| Formula | Case | Method | Calculated largest spacing between adjacent energy levels near the Fermi level [eV] | Calculated energy of the lowest unoccupied state relative to the highest occupied state [eV] | measured |
|---|---|---|---|---|---|
| anorpiment (As2S3) | Si_As center (site 1 of 4), 1 in 16 | GW (G₀W₀@r²SCAN) | 1.713 | 1.713 | undoped As2S3 (phase not stated): band gap = 2.5 eV (single crystal, indirect, optical absorption) |